DFT results

Q: What does GW (G0W0 from PBE) give for Ba4TeSe3 [Pm-3m]?
A: The calculated energy band gap is 2.9 eV.

Task: estimate the HSE result for GeSi11 [Pmm2] (+1% [010] uniaxial strain).
Answer: calculated energy band gap 1.1 eV

Q: What does LAK give for BaPd2Bi2 intermetallic [P4/mmm]?
A: The D(E) averaged from about 0.2 eV below to about 0.2 eV above EF is 0.430 states/eV per atom.

Q: What does PBE0@PBE give for gallium aluminum nitride (GaAlN2) [P-6m2]?
A: The calculated energy band gap is 3.5 eV.

Q: What does LDA give for iridium platinum nickel silicide (IrPt2NiSi4) [Pm] (remark: doubtful: it includes the strain energy of another functional's geometry)?
A: The enthalpy of formation is -0.7 eV per atom.

Q: What does LDA give for ruthenium cobalt nickel silicide (RuCoNiSi6) [P3m1] (-1.5% (0001) biaxial strain)?
A: The D(E) averaged from about 0.2 eV below to about 0.2 eV above EF is 0.374 states/eV per atom.

Q: What does GGA-PBE give for sodium tantalum niobium oxide (Na6TaNbO16) [C2]?
A: The volume is 13 Å³/atom.

Q: What does GGA-PBEsol give for SnSi3O8 [C2] (at 3 GPa)?
A: The a-axis length is 6.778 Å, the b is 6.718 Å, the lattice constant c is 6.889 Å, the mass per unit volume is 3.504 g cm⁻³, the ⟨dNN⟩ is 1.653 Å and the d_min(Si–first shell) is 1.618 Å.

Task: estimate the MACE-MPA-0 (machine-learned potential) result for WMoCo6 intermetallic [P-6m2] (-1% [11-20] uniaxial strain).
Answer: volume 12 Å³/atom

Task: estimate the MACE-MPA-0 (machine-learned potential) result for Ru3NiCuAl3 [Amm2] (+0.5% biaxial strain in the (001) plane).
Answer: E_strain 0.674 meV per atom and average in-plane stress (σxx + σyy)/2 (tensile > 0) 1.631 GPa

Task: estimate the GGA-PBE result for K2TaSbO6 [P4/mmm].
Answer: volume 13 Å³/atom

Task: estimate the Stillinger-Weber (force field) result for Cd6S3Se2Te [Cm] (-1.5% [001] uniaxial strain).
Answer: E_strain 1.503 meV per atom and applied uniaxial stress (σ > 0 for tension) -1.182 GPa

Q: What does r²SCAN give for cobalt platinum germanide (CoPt3Ge4) [Pm] (+2.25% (001) biaxial strain, out-of-plane dimension fixed)?
A: The calculated energy band gap is 0.0 eV.

Task: estimate the GGA-PBEsol result for hafnium oxide (HfO2) [Pca21] (+1.6% [010] uniaxial strain).
Answer: calculated energy band gap 4.3 eV
In experiments on HfO2 (phase not stated), the band gap is 5.6 eV (approximate, gate dielectric).

Q: What does GGA-PBE give for TiSiO4 [P2]?
A: The volume is 17 Å³/atom.

Q: What does GGA-PBE give for cesium copper fluoride (CsCuF2) [R-3m]?
A: The volume is 18 Å³/atom.

Q: What does LDA give for cubic LaTiO3 [Pm-3m]?
A: The enthalpy of formation is -3.6 eV per atom.

Q: What does LDA give for a sheet of VWTe4 (on the lattice of TaWTe4)?
A: The D(E) averaged from about 0.2 eV below to about 0.2 eV above EF is 0.805 states/eV per atom, the spin polarisation near the Fermi level is -6.91 % and the largest on-site spin moment is 0.246 Bohr magnetons.

Q: What does PET-OMat-S (machine-learned potential) give for sodium gadolinium oxide (NaGdO2) [I41/amd] (remark: without LO-TO splitting)?
A: The ω_max(Γ) is 391 cm⁻¹.

Q: What does LDA give for InGaScAlO6 [R3] (uniaxial ε_[0001] = +1%, ε⊥ = 0) (remark: doubtful)?
A: The direction-averaged hole mass mh (harmonic mean) is 2.096 m_e.

Task: estimate the PET-MAD-S 1.6+D3(BJ) (machine-learned potential) result for W4S5Se3 [P3m1] (-1.5% (0001) biaxial strain).
Answer: volume 18 Å³/atom

Q: What does r²SCAN give for GeSi4C5 [R3m] (at 1.5 GPa) (remark: doubtful)?
A: The D(E) averaged from about 0.2 eV below to about 0.2 eV above EF is 0.158 states/eV per atom.

Task: estimate the PET-OMAD-S+D3(BJ) (machine-learned potential) result for Ga4TeSeS2 [P3m1] (uniaxial ε_[1-100] = +2%, ε⊥ = 0).
Answer: E_strain 2.682 meV per atom and applied uniaxial stress (σ > 0 for tension) 1.847 GPa

Q: What does r²SCAN give for tungsten molybdenum oxide (WMoO6) [P4/mmm] (at 3 GPa)?
A: The change in cell volume is -1.194 %.